Computed values

Formula  Symmetry  Method  Remark  Result
Nb3F8  P-3m1  r2SCAN+rVV10  -  largest atomic moment 0.15 μB
Sr2HgSbO6  C2/m  r2SCAN+rVV10  the magnetic order is undecided  largest atomic moment 0.20 μB; magnetisation 0.00 T
Ba2V2O5  P4/mmm  r²SCAN  -  largest atomic moment 1.27 μB; magnetisation 0.00 T; size of the spin polarisation at Fermi level 0.00 %; lead of parallel spins over the best other order -39 meV per magnetic atom
CrWO4  C2/m  r²SCAN  -  largest atomic moment 2.34 μB; magnetisation 0.00 T; lead of parallel spins over the best other order -37.8 meV per magnetic atom